compound & system & method & remark & polarisation switching barrier [meV per 4-atom cell] \\
\hline
an SnS-type monolayer of SnGeSeTe (Ge and Se above, Sn and Te below) & uniform polarization reversal at fixed lattice & GGA-PBEsol & not checked against measurements; the gap closes away from the polar form, so it's sensitive to the k-mesh & 120.11 \\
an SnS-type monolayer of SiTe & uniform polarization reversal at fixed lattice & DFT-LDA & not checked against measurements; the gap closes away from the polar form, so it's sensitive to the k-mesh & 14.79 \\